Calculated properties

the reaction BH3* → BH2* + H* on Mo(110) precovered with 5.3 Cl per nm², 1.12 nm² cell by harmonic transition-state theory on optB88-vdW//rev-vdW-DF2 (remark: the same calculation in rev-vdW-DF2 missed its lab check on clean surfaces' barriers; the layer rearranges into a higher form than its reference, and a lower one may exist) => log10(k_rev/s⁻¹) at 300 °C, per site at unit coverages 8.5
surface reaction Ta(CH3)3Cl2(ads) + AlI3(ads) → Ta(CH3)3Cl(ads) + AlClI3(ads) on Al-terminated Al3Ta(110) by harmonic transition-state theory on r2SCAN+rVV10//rev-vdW-DF2 (remark: the same calculation in rev-vdW-DF2 missed its lab check on barriers; a bond is so stretched that an adsorbate may be little more than its pieces; no saddle was found on the path; further bonds break past the saddle) => log10(k_rev/s⁻¹) at 300 °C, per site at unit coverages 1.4